DFT results

Formula  Symmetry  System  Theory  Electron affinity [eV]
monoclinic GeSiN2O(100)  P2_1  19.2 Å thick layer  DFT (PBEsol)  3.8
YScInN3  Imm2  (010) surface, 9.4 Å film  DFT-LDA  2.8
monoclinic CuSb4AlTe8  C2/m  sheet, 2-layer  rev-vdW-DF2  3.5
tetragonal LiBGeO4(100)  I-4  4.6 Å thick layer  RPBE  2.9